First-principles data

Li1 Sc1 Se1 Te1 (R3m)
functional: revM06
calculated direct gap E_g,dir: 4.075 eV